MnSb2F12 in P-1, triclinic
functional: r2SCAN+U+rVV10
average electron effective mass: 0.77 m_0

C4H10Cl2NOP in P21/c, monoclinic
functional: r2SCAN+rVV10
average electron effective mass: 18.00 m_0